Li2SnF6 in P-31m was studied in r²SCAN, where its average volume per atom equals 10.5 Å3/atom. SrCaTi2O6 in P4/mmm was studied in PBE, where its average volume per atom equals 12.0 Å3/atom. Cd5Se4Te in I-4m2 was studied in PBEsol+D3(BJ), where its average volume per atom equals 28.4 Å3/atom. Within PET-OMat-S (machine-learned potential), Te2SeO9 in P-3m1 (at a pressure of 8 GPa) is found to have an average volume per atom of 12.7 Å3/atom.